Task: estimate the r2SCAN+rVV10 result for the reaction Hf-N + HCl → Hf-Cl + H-N of one molecule with one Hf-N bond in Hf2Si2O5N2 in non-crystalline form (at one 2.12 Å bond picked for a low transition state, with the attacked Hf bonded to 3 O and 2 N, and the leaving N to 1 Si and 2 Hf at angles of 99° and 135° to the bond, with the molecule beside it, before it reacts) (remark: a learned potential made the glass).
Answer: internuclear distance r between the attacked hafnium and the leaving nitrogen 2.14 Å, distance from the molecule-derived Cl to the attacked Hf site 3.09 Å, separation between the incoming molecule's Cl and the transferred H 1.31 Å and r(leaving N···transferred H) 3.03 Å